{"formula": "LaPdSe", "sg": "P4/nmm", "xc": "r²SCAN", "calculated band gap [eV]": 0.00}
{"formula": "Ba6SrPdSn8O24", "sg": "Amm2", "xc": "r²SCANh", "calculated band gap [eV]": 2.14}
{"formula": "(AsH3)(H2S)3(As4S4)4", "sg": "P1", "xc": "r²SCAN+rVV10", "calculated band gap [eV]": 2.17}
{"formula": "TlMgF3", "sg": "P6_3/mmc", "xc": "HSE", "calculated band gap [eV]": 5.81}
{"formula": "CaTb6PtI12", "sg": "R-3", "xc": "HSE", "remark": "4f levels left out", "calculated band gap [eV]": 1.15}
{"formula": "ZnBe3Se4", "sg": "Amm2", "xc": "r²SCAN+rVV10", "calculated band gap [eV]": 2.81}
{"formula": "ArHgXe34", "sg": "P-6m2", "xc": "HSE", "calculated band gap [eV]": 5.94}
{"formula": "cinnabar CdTe", "sg": "P3221", "xc": "HSE06+D3", "calculated band gap [eV]": 1.08, "measured": "CdTe (zincblende, F-43m): band gap 1.49 eV (298 K, direct)"}
{"formula": "GaAl5O9", "sg": "Cc", "xc": "r²SCAN", "calculated band gap [eV]": 6.10}
{"formula": "GaAl5Sb6", "sg": "P31m", "xc": "HSE", "calculated band gap [eV]": 1.31}
{"formula": "ZrPt2Cu", "sg": "Pmmn", "xc": "r²SCAN", "calculated band gap [eV]": 0.00}
{"formula": "Si5C5H2", "sg": "Cmc21", "xc": "HSE", "calculated band gap [eV]": 2.55}
{"formula": "Sr4Be4Ge19", "sg": "I-43m", "xc": "HSE", "calculated band gap [eV]": 0.52}
{"formula": "Ti2HgN", "sg": "Cmcm", "xc": "r²SCAN", "calculated band gap [eV]": 0.00}
{"formula": "NaLiIn2Te4", "sg": "I-4", "xc": "HSE06+D3", "calculated band gap [eV]": 2.36}
{"formula": "Na2CN2", "sg": "C2/m", "xc": "HSE", "calculated band gap [eV]": 4.53}